First-principles data

| compound | theory | distance to the nearest Ni atom (at its lowest site) [Å] | height above the clean surface's outermost atom (at its lowest site) [Å] | Bader charge (at its lowest site) [e] | magnitude of its Hirshfeld spin moment (at its lowest site) [μB] | energy in the hcp hollow less that in the fcc hollow [eV] |
|---|---|---|---|---|---|---|
| single Ga atom adsorbed on Ni(111) | RPBE | 2.44 | 1.95 | 0.33 | 0.12 | -0.005 |